First-principles data

Formula	Method	Shortest distance to an Ta atom at the most stable adsorption site [Å]	Adsorption height at the most stable site, measured from the clean surface's topmost atom [Å]	net atomic charge from Bader analysis at the most stable site [e]	Magnitude of the Hirshfeld atomic spin population N↑ − N↓ of the adatom at the minimum-energy site [μ_B]
a single Mo adatom on Ta(110) under 1.5% of biaxial tension	r2SCAN+rVV10	2.47	1.65	-0.56	0.00